{"formula": "Sc4PdPt3Sb4", "sg": "P-43m", "xc": "HSE06 hybrid DFT", "remark": "doubtful: it includes the strain energy of another functional's geometry", "ΔH_mix relative to ScPdSb (F4̄3m) and ScPtSb (F4̄3m) [meV per atom]": 1.472}